Calculated properties

According to GGA-PBEsol, anatase-type tin dioxide in I4₁/amd has a crystal density of 6.050 g/cm3, a mean nearest-neighbour (NN) spacing of 2.065 Å, a cell parameter a of 4.015 Å, a c-axis length of 10.26 Å and a mean bond length between the Sn site and its 6 nearest neighbours of 2.071 Å. Experimentally, SnO2 (tetragonal, P42/mnm) has a density of 7 g/cm³.
At the GGA-PBEsol level, CaRb₂Se₂O₈ in R3̄m shows an average volume per atom of 15.5 Å^3/atom.
According to r²SCAN, CoTa in P4/nmm has a DOS within ~0.2 eV of E_F of 0.726 states/eV per atom, an average Fermi velocity of 3.236 10⁵ m/s, a spin polarisation of the electronic states near the Fermi level of -36.91 % and a largest local magnetic moment (spin contribution) of 1.547 μB.
At the LDA level, beta-ditantalum nitride (+2.4% [11̄00] uniaxial strain, lateral dimensions fixed) shows a DOS within ~0.2 eV of E_F of 0.374 states/eV per atom.
According to GGA-PBEsol, Cd₃SbI₃ in Pm has a Debye temperature derived from elastic moduli of 98.76 K.
At the GGA-PBEsol level, Nb₄TiTaGe₄ in P4/m (+1.5% (110) biaxial strain) shows a DOS within ~0.2 eV of E_F of 0.563 states/eV per atom, an E_strain of 7.417 meV per atom and a mean in-plane normal stress in the tension-positive convention of 4.915 GPa.
At the PET-MAD-S 1.6 (machine-learned potential) level, Hf₂C in P3̄m1 shows a ΔH_f of -0.77 eV/atom.
At the HSE level, CO₂ (carbon dioxide) in P4₂/mnm (remark: doubtful: it includes the strain energy of another functional's geometry) shows a ΔH_f of 0.25 eV/atom.
According to MACE-MPA-0 (machine-learned potential), Fe₂VS₄ in Cm has an average volume per atom of 13.9 Å^3/atom.
According to r²SCAN, Ag₃CuSi₂Se₆ in P1 (under an applied pressure of 4 GPa) has a theoretical band gap E_g of 0.73 eV.
According to rVV10, W₃NbS₇Te in P3m1 has a ΔH_f of -0.81 eV/atom.
At the GGA-PBEsol level, HgCdTl₄Si₂Se₈ in P4̄2m (remark: doubtful) shows a 589 nm extinction coefficient of 0.938.